First-principles data

At the r²SCAN + spin-orbit coupling level, electron carriers in Sr2SnO4 (distrontium stannate) in P4_2/ncm shows a Seebeck coefficient (1e+18 cm⁻³ doping, 300 K) of -377 μV/K, a Seebeck coefficient (1e+19 cm⁻³ doping, 300 K) of -189 μV/K and a Seebeck coefficient (1e+20 cm⁻³ doping, 300 K) of -58 μV/K.
At the r²SCAN + spin-orbit coupling level, electron carriers in TeS2O8 in C2/m shows a Seebeck coefficient (1e+18 cm⁻³ doping, 300 K) of -514 μV/K, a Seebeck coefficient (1e+19 cm⁻³ doping, 300 K) of -318 μV/K, a Seebeck coefficient (1e+20 cm⁻³ doping, 300 K) of -140 μV/K and a Seebeck coefficient (1e+21 cm⁻³ doping, 300 K) of -41 μV/K.
According to r²SCAN + spin-orbit coupling, p-type conduction in BaZn3V2O10H2 in R-3m has a Seebeck coefficient (1e+18 cm⁻³ doping, 300 K) of 699 μV/K, a Seebeck coefficient (1e+19 cm⁻³ doping, 300 K) of 501 μV/K, a Seebeck coefficient (1e+20 cm⁻³ doping, 300 K) of 305 μV/K and a Seebeck coefficient (1e+21 cm⁻³ doping, 300 K) of 122 μV/K.
At the HSE06 + spin-orbit coupling level, electrons in BiInSe3 in R3m shows a Seebeck coefficient (1e+18 cm⁻³ doping, 300 K) of -330 μV/K, a Seebeck coefficient (1e+19 cm⁻³ doping, 300 K) of -146 μV/K and a Seebeck coefficient (1e+20 cm⁻³ doping, 300 K) of -47 μV/K.